Calculated properties

* amorphous In-Ga mixed oxide with a molar In-to-Ga ratio of 3:1, O atom (of a hydroxyl; neighbours Ga at 1.93 Å (which has 4 O), In at 2.23 Å (6 O); H at 0.980 Å; 0.98 Å from the defect) at interstitial H (charge +1; as a hydroxyl; nearest metals Ga at 2.5 Å, In at 2.7 Å, Ga at 2.9 Å, Ga at 3.2 Å and In at 3.2 Å), smeared by 1 eV, energy axis anchored to the peak position measured for ZnO: r2SCAN with a full core hole (remark: such values missed their lab check; a learned potential made the glass) onset of the O K-edge absorption (where the cross-section reaches 0.25 Mb) 533.84 eV, centroid of the O K-edge absorption (over 528 to 548 eV) 539.20 eV, peak energy of the O K-edge absorption (the only peak) 536.6 eV
* reaction NiCp(NO)* → Ni(cyclo[CCHCHCHCH])(NO)* + H* on Ni(111): harmonic transition-state theory on r2SCAN+rVV10//rev-vdW-DF2 (remark: the same calculation in rev-vdW-DF2 missed its lab check on barriers) log10 of the forward rate constant in s⁻¹ (200 °C) 5.3, log10 of the forward rate constant in s⁻¹ (300 °C) 6.6, log10 of the forward rate constant in s⁻¹ (400 °C) 7.6, log10 of the reaction probability per collision from the gas (300 °C) 0.0
* gas-phase reaction SbEt2 → SbEt + Et: PBE0-D3(BJ) bond dissociation enthalpy at 298 K 205.0 kJ/mol, reaction entropy at 298 K and 1 bar 184 J/(mol K)
* transition state of the gas-phase reaction Al(CH3CH(CH3)O)(CH3)2 + Si(NH2)4 → Al(CH3)2(NH2) + Si(NH2)3(OCH(CH3)2), singlet path, step 2 of 2; second reactant: a molecular model of an amino group; surface modeled: silicon nitride: ωB97X-D3(BJ) Si-O distance (bond that the reaction forms) 1.72 Å, Si-O Mayer bond order (bond that the reaction forms) 0.84